rhombohedral Ba3GaSnH5 (barium gallium tin hydride) (R3m), gap: HSE06, wavelength: 589, thickness: 500 by r2SCAN with independent particles and HSE06's gap => independent-particle electronic dielectric constant 7.46
calcite-type aluminium orthoborate (R-3c), gap: HSE06, wavelength: 589, thickness: 500 by r2SCAN with independent particles and HSE06's gap => independent-particle electronic dielectric constant 2.92
chalcopyrite cadmium silicon diarsenide (I-42d), gap: HSE06, wavelength: 589, thickness: 500 by r2SCAN+rVV10 with independent particles and HSE06's gap => independent-particle electronic dielectric constant 10.66; vs experiment: electronic permittivity 11.6 (in the basal plane)
hexagonal RbCd(CO3)F (P-6c2), gap: HSE06, wavelength: 589, thickness: 500 by r2SCAN with independent particles and HSE06's gap => independent-particle electronic dielectric constant 2.54
Rb2NaLiTe2 (P-4m2), gap: HSE06, wavelength: 589, thickness: 500 by r2SCAN+rVV10 with independent particles and HSE06's gap => independent-particle electronic dielectric constant 4.23
BaCdAu2(CN)6 (P1), gap: HSE06, wavelength: 589, thickness: 500 by r2SCAN with independent particles and HSE06's gap => independent-particle electronic dielectric constant 3.31
Ag2MoO4 (Fd-3m), gap: HSE06, wavelength: 589, thickness: 500 by r2SCAN+rVV10 with independent particles and HSE06's gap => independent-particle electronic dielectric constant 4.92
orthorhombic Ba2LaInSe5 (barium lanthanum indium selenide) (Cmc21), gap: HSE06, wavelength: 589, thickness: 500 by r2SCAN+rVV10 with independent particles and HSE06's gap => independent-particle electronic dielectric constant 6.15